Computed values

Calculations on rhombohedral intermetallic Fe3Co (R-3m) with DFT-LDA (remark: doubtful) yield a density of states within about 0.2 eV of the Fermi energy of 1.116 states/eV per atom.

Calculations on MgMnO2 (C2/m) with BLYP yield a theoretical band gap Eg of 1.22 eV.

Calculations on CeAlGe (I41md) (+3% uniaxial strain along [100]) with DFT (PBEsol) yield a density of states within about 0.2 eV of the Fermi energy of 2.217 states/eV per atom, a spin polarization ratio near the Fermi energy of 78.28 %, a largest single-site spin moment (m_max) of 0.706 μB, a strain energy per atom of 4.684 meV atom⁻¹ and a uniaxial normal stress (compression negative) of 2.329 GPa.

Calculations on rhombohedral gallium aluminum phosphide (Ga6AlP7) (R3m) (uniaxial [11-20] strain of +2%) with PET-OMat-S+D3(BJ) (machine-learned potential) yield a strain energy per atom of 3.183 meV atom⁻¹ and a uniaxial normal stress (compression negative) of 2.465 GPa.

Calculations on cubic cesium arsenide (Cs3As) (Fm-3m) (P = 2 GPa) with DFT (PBE) (remark: doubtful) yield an orientationally averaged electronic relative permittivity εr,∞ of 9.006 and a directionally averaged long-wavelength refractive index of 3.001.

Calculations on trigonal ClNPbZn (P3m1) (ε_biax = -1.5% in the (0001) plane) with DFT-LDA yield a direction-averaged hole mass mh (harmonic mean) of 1.085 m_0.

Calculations on rhombohedral indium scandium aluminum nitride (InScAl2N4) (R-3m) with DFT (PBEsol) yield a volumetric mass density of 5.549 g/cm3, a mean NN distance of 2.124 angstrom, a unit-cell parameter a of 3.054 angstrom, a unit cell dimension c of 29.99 angstrom and an average In-site bond length (6 nearest neighbors) of 2.283 angstrom.

With r2SCAN meta-GGA, we obtain for rock-salt TaC (Fm-3m) (-2.4% biaxial strain in the (001) plane) a lowest ω_opt(Γ) (< 0 if imaginary) of 490.1 1/cm.